Simulation summary

At the r²SCAN level, alpha-titanium in P63/mmc, #194 shows a bulk resistivity × MFP, c direction of 10.47 10⁻¹⁶ Ω m².

According to PBEsol, La2RuLi3 in R-3m (on the lattice of La2RuZn3) has a bulk resistivity × MFP, c direction of 18.02 10⁻¹⁶ Ω m².

At the r²SCAN level, ZrTa2Ti3 in P4/mmm shows a bulk resistivity × MFP, c direction of 10.71 10⁻¹⁶ Ω m².

According to PBEsol, BaAu2B2 in I4/mmm, #139 has a bulk resistivity × MFP, c direction of 20.38 10⁻¹⁶ Ω m².

At the r²SCAN level, ZrTi2B2 in I4/mmm, #139 shows a bulk resistivity × MFP, c direction of 7.950 10⁻¹⁶ Ω m².

According to r²SCAN, CuZn2Ga in P4/mmm, #123 has a bulk resistivity × MFP, c direction of 12.80 10⁻¹⁶ Ω m².

At the r²SCAN level, LaCu2AsP in I4mm shows a bulk resistivity × MFP, c direction of 12.21 10⁻¹⁶ Ω m².

At the r²SCAN level, Au3ZnAl2 in P4/mmm, #123 shows a bulk resistivity × MFP, c direction of 16.12 10⁻¹⁶ Ω m².